Calculated properties

We ran HSE06@PBE on a neutral vacancy on the sulfur sublattice (V_S) (site 5 of 6) in Zn5CdS6 (P3m1) (supercell of 36 atoms) and found that its theoretical largest gap near EF is 2.640 eV and its theoretical energy gap between occupied and unoccupied states is 2.640 eV. We ran HSE06 on ordered Hf0.75Zr0.25S2 (P-3m1) and found that its theoretical largest gap near EF is 1.657 eV and its theoretical energy gap between occupied and unoccupied states is 1.657 eV. When trigermanium tetranitride (I-43d) is calculated with PBE, the theoretical largest gap near EF is 1.510 eV and the theoretical energy gap between occupied and unoccupied states is 1.510 eV. When In substituting for Pb in PbSnSe2 (R-3m) (1 in 7) is calculated with HSE03, the theoretical largest gap near EF is 0.315 eV and the theoretical energy gap between occupied and unoccupied states is 0.000 eV. When phosphorus at the sulfur position (P_S) in ordered ZnS0.5Se0.5 (P6_3mc) (25% P doping) is calculated with r2SCAN+D3(BJ), the theoretical largest gap near EF is 1.189 eV and the theoretical energy gap between occupied and unoccupied states is 0.000 eV. Experiment gives KNiF3 (Pm-3m) a band gap of 6.2 eV (cubic perovskite, approximate value). When perovskite potassium trifluoronickelate (Pm-3m) is calculated with PBEsol, the theoretical largest gap near EF is 1.299 eV and the theoretical energy gap between occupied and unoccupied states is 1.299 eV. We ran HSE06@PBE on CaNaHSiO4 (P2_1) and found that its theoretical largest gap near EF is 6.366 eV and its theoretical energy gap between occupied and unoccupied states is 6.366 eV. We ran PBE+D3(BJ) on magnesium at the aluminum position (Mg_Al) in InAlGaP3 (P3m1) (sublattice concentration 1/4) and found that its theoretical largest gap near EF is 1.195 eV and its theoretical energy gap between occupied and unoccupied states is 0.000 eV.